{"formula": "m-HfO₂", "case": "Hᵢ–Sr(Hf) pair, charge 0, spin 1/2, about C1 symmetry, nucleus: O with 1 O at 2.08 Å and 4 Hf at 2.18 to 2.44 Å, 2.08 Å from the atom with the most spin", "xc": "hybrid DFT (HSE06)", "remark": "this charge is never the stable one", "principal ¹⁷O hyperfine value (smallest in size) [MHz]": -14.1, "principal ¹⁷O hyperfine value (middle in size) [MHz]": -15.1, "principal ¹⁷O hyperfine value (largest in size) [MHz]": -216, "core-polarization part of the isotropic ¹⁷O hyperfine coupling [MHz]": 57.2}
{"formula": "monoclinic ZrO₂", "sg": "P2₁/c", "case": "vanadium-for-zirconium substitution, charge -2, spin 3/2, about C1 symmetry, nucleus: O with 2 Zr at 2.00 to 2.03 Å and 1 V at 2.09 Å, 2.09 Å from the atom with the most spin", "xc": "hybrid DFT (HSE06)", "isotropic ¹⁷O hyperfine coupling a [MHz]": 1.70, "axial ¹⁷O hyperfine coupling b (A∥ = a + 2b) [MHz]": 0.50, "quadrupole coupling eQVzz/h of ¹⁷O [MHz]": -0.56, "field-gradient asymmetry η": 0.21, "net spin on the atom (in its Voronoi cell) [electrons]": 0.032, "net s spin on the atom (in its PAW sphere) [electrons]": -0.001}
{"formula": "amorphous In-Ga-Zn oxide (In:Ga:Zn = 1:1:4)", "case": "O atom (bonded to 4 Zn; 2.79 Å from the defect) at an O vacancy with one H 2.1 Å away (charge -1; as H on metal; the missing O was bonded to 1 Ga and 2 Zn; the metals nearest to the vacant site are Ga at 1.5 Å, Zn at 1.6 Å, Zn at 1.9 Å, Ga at 3.3 Å and Zn at 3.4 Å)", "xc": "HSE06 on r2SCAN geometries", "remark": "such values missed their lab check; a learned potential made the glass; it may ionize in a larger cell; metals trap two of the electrons, and in HSE06 such forms are almost never as stable as charge +1", "quadrupole coupling C_Q of ¹⁷O [MHz]": 2.64}
{"formula": "ligand redistribution Hf(CH₃)₃Cl(g) + Al(CH₃)₃(g) → Hf(CH₃)₄(g) + Al(CH₃)₂Cl(g)", "xc": "collision-limit rate theory on CCSD(T)//ωB97X-D3(BJ)", "remark": "not checked against measurements; no saddle was found, and the real rate may be far lower", "log10 of an upper bound on the rate constant in cm³ molecule⁻¹ s⁻¹ (100 °C, high-pressure limit)": -15.8, "log10 of an upper bound on the rate constant in cm³ molecule⁻¹ s⁻¹ (200 °C, high-pressure limit)": -14.4, "log10 of an upper bound on the rate constant in cm³ molecule⁻¹ s⁻¹ (300 °C, high-pressure limit)": -13.5, "log10 of an upper bound on the rate constant in cm³ molecule⁻¹ s⁻¹ (400 °C, high-pressure limit)": -12.8}